Simulation summary

Formula	Symmetry	System	Functional	Result
Ti2MoPd	Fm-3m	neutral vacancy on the Ti sublattice, pure-element reservoirs, 32-atom supercell	SevenNet-l3i5 (machine-learned potential)	defect formation energy 2.18 eV
Ni5Al	P-62m	-	PBEsol+DMFT	calculated band gap 0.00 eV